Computed values

an antiparallel bilayer of GaS in AbbA AccA stacking, sites lettered from the bottom, anions in capitals by DFT-LDA (remark: not checked against measurements) -> energy relative to AbbA BaaB stacking 51.24 meV per unit cell, interlayer distance between facing atomic planes 3.705 Å
antiparallel bilayer of GaSe-type AlTe on InSe midway between AbbA BaaB and AbbA CbbC stacking, stacking listed bottom to top, anions in uppercase, layers strained to a common in-plane lattice constant by optB86b-vdW (remark: not checked against measurements; sensitive to the choice of valence shells) -> energy relative to AbbA BaaB stacking 16.30 meV per unit cell, interlayer distance between facing atomic planes 3.367 Å
antiparallel bilayer of GaSe in AbbA AccA stacking, stacking sequence read from the bottom up, capital letters denote anions by DFT-LDA (remark: not checked against measurements) -> energy relative to AbbA BaaB stacking 56.48 meV per unit cell, interlayer distance between facing atomic planes 3.824 Å